InGaZnO₄ in a low-density amorphous state at 5.53 g/cm³, In atom (bonded to 4 O at 2.04 to 2.13 Å), quenched, defect-free, sample ID 3
functional: r2SCAN meta-GGA
remark: such values missed their lab check, which had only other elements; a learned potential made the glass
¹¹⁵In quadrupole coupling C_Q (eQV_zz/h): -200 MHz
EFG asymmetry parameter η: 0.67